DFT results

r2SCAN predicts that TiLaSbO₆ (space group No. 33) has an average Bader volume of La of 17.8 Å3, an average Bader volume of Ti of 7.0 Å3, an average Bader volume of Sb of 8.9 Å3 and an average Bader volume of O of 13.3 Å3.
r2SCAN predicts that BaRuRhP2 (space group I-4m2) has an average Bader volume of Ba of 25.9 Å3, an average Bader volume of Ru of 16.9 Å3, an average Bader volume of Rh of 17.1 Å3 and an average Bader volume of P of 19.9 Å3.
r2SCAN predicts that pyrochlore Tc₂Eu₂O₇ has an average Bader volume of Eu of 15.2 Å3, an average Bader volume of Tc of 10.5 Å3 and an average Bader volume of O of 12.5 Å3.
r2SCAN+U predicts that K₂CuSe₂O₆ (space group No. 12) has an average Bader volume of K of 18.4 Å3, an average Bader volume of Cu of 10.1 Å3, an average Bader volume of Se of 14.4 Å3 and an average Bader volume of O of 15.1 Å3.
r2SCAN gives SnZr₃O₄F₆ (space group No. 225) an average Bader volume of Zr of 9.4 Å3, an average Bader volume of Sn of 18.5 Å3, an average Bader volume of O of 11.5 Å3 and an average Bader volume of F of 11.6 Å3.
r2SCAN gives monoclinic nickel diphosphide an average Bader volume of Ni of 12.4 Å3 and an average Bader volume of P of 15.8 Å3.
r2SCAN+U gives CaV2O4 (space group C2221) an average Bader volume of Ca of 10.6 Å3, an average Bader volume of V of 8.0 Å3 and an average Bader volume of O of 11.9 Å3.
r2SCAN predicts that GaLaBaO₄ (space group No. 11) has an average Bader volume of Ba of 25.6 Å3, an average Bader volume of La of 18.6 Å3, an average Bader volume of Ga of 8.7 Å3 and an average Bader volume of O of 16.6 Å3.
r2SCAN predicts that Ga₂Pd₈Fe (space group No. 12) has an average Bader volume of Fe of 11.2 Å3, an average Bader volume of Pd of 15.9 Å3 and an average Bader volume of Ga of 11.2 Å3.
r2SCAN gives Ba₂GeS₃F₂ (space group No. 62) an average Bader volume of Ba of 24.5 Å3, an average Bader volume of Ge of 13.2 Å3, an average Bader volume of S of 30.8 Å3 and an average Bader volume of F of 14.9 Å3.
r2SCAN gives RuHfP (space group No. 62) an average Bader volume of Hf of 12.7 Å3, an average Bader volume of Ru of 16.4 Å3 and an average Bader volume of P of 15.6 Å3.
r2SCAN predicts that Co₉GdSi₄ (space group No. 140) has an average Bader volume of Gd of 16.0 Å3, an average Bader volume of Co of 11.6 Å3 and an average Bader volume of Si of 12.2 Å3.
r2SCAN predicts that Sr2Cu2Au (space group C2/m) has an average Bader volume of Sr of 21.3 Å3, an average Bader volume of Cu of 26.6 Å3 and an average Bader volume of Au of 32.3 Å3.
r2SCAN predicts that GaCuMn₄C₂ (space group No. 187) has an average Bader volume of Mn of 9.9 Å3, an average Bader volume of Cu of 15.1 Å3, an average Bader volume of Ga of 16.0 Å3 and an average Bader volume of C of 9.3 Å3.
r2SCAN gives MoV₆ (space group No. 12) an average Bader volume of V of 12.7 Å3 and an average Bader volume of Mo of 19.3 Å3.
r2SCAN+U gives NpNa₂F₆ (space group No. 150) an average Bader volume of Na of 8.2 Å3, an average Bader volume of Np of 14.8 Å3 and an average Bader volume of F of 13.5 Å3.
r2SCAN gives RuTi₂Zr (space group No. 71) an average Bader volume of Zr of 16.4 Å3, an average Bader volume of Ti of 13.8 Å3 and an average Bader volume of Ru of 24.9 Å3.
r2SCAN+rVV10 gives PdH₂I₈ (space group No. 2) an average Bader volume of Pd of 20.9 Å3, an average Bader volume of H of 6.4 Å3 and an average Bader volume of I of 43.2 Å3.
r2SCAN gives Sr2Mg2GeSi (space group P-6m2) an average Bader volume of Sr of 21.2 Å3, an average Bader volume of Mg of 9.4 Å3, an average Bader volume of Ge of 50.4 Å3 and an average Bader volume of Si of 50.4 Å3.
r2SCAN predicts that Zr₅Mg₂O₁₂ (space group No. 2) has an average Bader volume of Mg of 4.9 Å3, an average Bader volume of Zr of 10.1 Å3 and an average Bader volume of O of 13.5 Å3.
r2SCAN gives AlNi₆Zr₂ (space group No. 164) an average Bader volume of Zr of 13.4 Å3, an average Bader volume of Ni of 14.4 Å3 and an average Bader volume of Al of 6.3 Å3.
r2SCAN predicts that WNb₈ (space group No. 139) has an average Bader volume of Nb of 17.4 Å3 and an average Bader volume of W of 20.6 Å3.
r2SCAN predicts that Fe₅TaHf₂B₂ (space group No. 127) has an average Bader volume of Hf of 12.1 Å3, an average Bader volume of Ta of 14.0 Å3, an average Bader volume of Fe of 12.4 Å3 and an average Bader volume of B of 8.8 Å3.
r2SCAN predicts that AlAg₅Mg₂ (space group No. 55) has an average Bader volume of Mg of 6.0 Å3, an average Bader volume of Ag of 22.6 Å3 and an average Bader volume of Al of 12.3 Å3.
r2SCAN gives Au₂Ag₃Pt₂ (space group No. 12) an average Bader volume of Pt of 17.9 Å3, an average Bader volume of Ag of 15.0 Å3 and an average Bader volume of Au of 17.9 Å3.
r2SCAN+U gives SnCr₂GeO₈ (space group No. 12) an average Bader volume of Cr of 6.9 Å3, an average Bader volume of Sn of 9.5 Å3, an average Bader volume of Ge of 6.1 Å3 and an average Bader volume of O of 11.5 Å3.
r2SCAN gives double perovskite InAgCs₂F₆ an average Bader volume of Cs of 32.9 Å3, an average Bader volume of Ag of 18.9 Å3, an average Bader volume of In of 11.0 Å3 and an average Bader volume of F of 15.0 Å3.
r2SCAN predicts that GaIn₈ (space group No. 139) has an average Bader volume of In of 25.6 Å3 and an average Bader volume of Ga of 22.9 Å3.
r2SCAN+rVV10 gives C₂₂H₂₈Br₂N₄O₂PdS₂ (space group No. 2) an average Bader volume of N of 13.0 Å3, an average Bader volume of H of 6.1 Å3, an average Bader volume of Pd of 22.0 Å3, an average Bader volume of C of 9.4 Å3, an average Bader volume of O of 16.2 Å3 and an average Bader volume of S of 26.4 Å3.
r2SCAN gives Cu₃Ca₂ (space group No. 71) an average Bader volume of Ca of 15.2 Å3 and an average Bader volume of Cu of 22.9 Å3.
r2SCAN predicts that Al₅PdZr (space group No. 123) has an average Bader volume of Zr of 16.3 Å3, an average Bader volume of Pd of 33.1 Å3 and an average Bader volume of Al of 14.1 Å3.
r2SCAN+rVV10 predicts that C₁₆H₈O₉Sn₃ (space group No. 2) has an average Bader volume of Sn of 25.5 Å3, an average Bader volume of H of 6.5 Å3, an average Bader volume of C of 8.8 Å3 and an average Bader volume of O of 15.2 Å3.